Formula	Symmetry	Case	Theory	Remark	Result
amorphous InGaZnO4 with 6.9 OH/nm²	-	reaction O-GaEt2* + H2O → O-GaEt(OH)* + C2H6 (co-reactant's ligand exchange; following O-H* + GaEt3 → O-GaEt2* + C2H6; the grafted Ga is bonded to two O of the surface), cell cross-section 1.16 nm² parallel to the surface	ωB97M-V//r²SCAN+rVV10	not checked against measurements; one patch of a glass that a learned potential made; other bonds change too	reactant adsorption energy (negative if bound) -0.83 eV
Al2Cu	I4/mcm	Ti_Al-O_i pair, structure: θ phase, supercell size: 96 sites	RPBE on rescaled r²SCAN geometries	not checked against measurements; the interaction reaches far, so further shells and periodic images may matter	Eb of the most stable configuration found (Eb > 0 for attraction) 0.092 eV
surface decomposition of MoO2* to MoO* + O* on the Si termination of Mo3Si(110)	-	-	harmonic transition-state theory on rev-vdW-DF2	this method missed its lab check on barriers	log10 k_fwd (s⁻¹) at 200 °C 0.1; log10 k_fwd (s⁻¹) at 300 °C 2.4; log10 k_fwd (s⁻¹) at 400 °C 3.9; log10 of the site-normalized backward rate constant in s⁻¹ at unit coverages, 300 °C 9.4
monoclinic HfO2	-	zirconium at the hafnium position complexed with interstitial nitrogen (Zr_{Hf}–N_{i}), charge -1, at a 3-fold site of O, C1 symmetry, local vibrational mode: the only one, mainly a stretch of O-N	r2SCAN	its lab check passed, but had no case like this	isotopic shift in harmonic frequency on replacing the defect's ¹⁴N with ¹⁵N -14.4 cm^-1; ¹⁶O → ¹⁸O isotope shift of the harmonic frequency for an O atom 1.50 Å from the defect N atom -23.5 cm^-1
low-cristobalite SiO2(101) carrying 4.9 single (non-geminal) silanols per nm²	-	aniline adsorbed, cell footprint 1.63 nm²	HSE06-D3(BJ)//r²SCAN+rVV10	not checked against measurements	molecular adsorption energy (negative if bound) -0.91 eV
Pt2Si	I4/mmm	Si–vacancy pair on the Pt sublattice	RPBE	the same calculation in r2SCAN missed its lab check on diffusion in compounds	effective E_f of the defect in stoichiometric material at 300 °C 3.27 eV
gaseous ZrOF	-	name: fluorooxozirconium	PBE0-D3(BJ)//ωB97X-D3(BJ)	not checked against measurements	first vertical ionization energy 7.31 eV; adiabatic IP 7.21 eV; vertical electron affinity 1.31 eV; EA_ad 1.33 eV; vertical detachment energy (VDE) of the anion 1.38 eV
CH3CHCH adsorbate on Ru(10-15)	-	-	RPBE//rev-vdW-DF2	the same calculation in rev-vdW-DF2 missed its lab check	formation energy relative to CH4(g) and H2(g) 2.97 eV
amorphous mixed oxide of indium, gallium and zinc in the atomic proportions 4:1:1	-	O atom (bonded to 3 In; 2.56 Å from the defect) at interstitial H (charge +1; as a hydroxyl; nearest metals In at 2.6 Å, Zn at 2.6 Å, In at 2.7 Å, In at 2.8 Å and Ga at 3.2 Å)	r2SCAN	not checked against measurements; a learned potential made the glass; without the cell's charged background, about 0.2 eV higher per unit of positive charge; with the core hole its sign may differ	initial-state O 1s core-level shift (CLS) from the mean O binding energy in the defect-free film -0.83 eV; O 1s binding energy shift without final-state effects, relative to the same atom in the absence of the defect 0.07 eV
O interstitial in amorphous In-Ga-O (In:Ga = 2:1)	-	site-averaged	HSE06 (relaxed in HSE06)	a learned potential made the glass; not checked against measurements, and a related check on crystals missed; the RPA puts such levels lower in energy	transition level ε(2-/0) measured down from the CBM 0.80 eV
polar orthorhombic (Pca21) HfO2 with La on 6.25% of the cation sites, Sc on 6.25% of the cation sites and compensating vacancies on 3.12% of the O sites	-	stress-free, one quasi-random Hf28La2Sc2O62 cell	PBEsol	not checked against measurements	bulk modulus (Voigt–Reuss–Hill average) 194 GPa; modulus of rigidity (Hill average) 95 GPa
third transition state in the aqueous cleavage of the Hf-O bond of Hf(OH)3-OHf(OH)3 (a cluster model of HfO2) by H2O2 (keeping its O-O bond)	-	3 further explicit waters, etchant at 1 mol/L, a path on which the metal first binds the new group; at this point: Hf-O forms and 2 H transfers	ωB97M-V/SMD//B3LYP-D4	-	Wiberg bond order between the central Hf and the leaving O 0.48; central Hf atomic charge (IAO) 1.71 e; charge of the departing O atom in the intrinsic atomic orbital basis -0.81 e; WBI of the forming Hf–O bond 0.48